First-principles data

BEEF-vdW run on ordered InTe0.5Se0.5 [No. 187], As-on-Te substitution, doped with 12.5% arsenic finished: calculated gap between the highest occupied and lowest unoccupied levels = 0.000 eV
AM05 run on VCu3S2Te2 [No. 35], neutral vanadium on the Te site, 32-atom simulation cell finished: calculated gap between the highest occupied and lowest unoccupied levels = 0.092 eV
HSE06 run on Sn3SeTe2 [No. 164], Sb-on-Se substitution, substituted fraction x = 1/4 finished: calculated gap between the highest occupied and lowest unoccupied levels = 0.000 eV
r²SCAN run on AlGaInSb3 [No. 156], Si-on-Al substitution (site 2 of 2), doped with 12.5% silicon finished: calculated gap between the highest occupied and lowest unoccupied levels = 0.000 eV
DD-r²SCANH run on Rb2LiLuCl6 [Fm-3m], O substituting for Cl, 1 in 24 finished: calculated gap between the highest occupied and lowest unoccupied levels = 5.662 eV, net spin magnetisation per cell = 1 μB, largest single-site spin moment (m_max) = 0.754 μB
PBEsol+D3(BJ) run on GaAl5P3As3 [Pm], neutral As vacancy (site 1 of 3), 24-atom cell finished: calculated gap between the highest occupied and lowest unoccupied levels = 0.000 eV
HSE06 run on In8PAs3Sb4 [R3m], neutral Sb-on-As antisite (site 2 of 3), 48-atom cell (remark: doubtful: the k-mesh, or the interpolation on it, may be too coarse) finished: calculated gap between the highest occupied and lowest unoccupied levels = 0.058 eV
rev-vdW-DF2 run on AlGaIn2Sb4 [No. 115], neutral In on the Ga site, 32-atom simulation cell finished: calculated gap between the highest occupied and lowest unoccupied levels = 0.033 eV
HSE06 run on ordered Si0.5Ge0.5O2 [No. 65], vanadium-on-Si substitution, substituted fraction x = 1/4 finished: calculated gap between the highest occupied and lowest unoccupied levels = 3.075 eV, net spin magnetisation per cell = 1 μB, largest single-site spin moment (m_max) = 0.999 μB
vdW-DF2 run on ZnHg2CdTe4 [No. 111], In-on-Zn substitution, substituted fraction x = 1/4 finished: calculated gap between the highest occupied and lowest unoccupied levels = 0.000 eV
PBEsol+D3(BJ) run on GaIn4P2As3 [No. 1], Ge-on-P substitution (next to 1 Ga and 3 In), substituted fraction x = 1/6 finished: calculated gap between the highest occupied and lowest unoccupied levels = 0.000 eV
DD-RSH-CAM run on MgSiO3 post-perovskite, Ni-on-Si substitution, substituted fraction x = 1/6 finished: calculated gap between the highest occupied and lowest unoccupied levels = 4.830 eV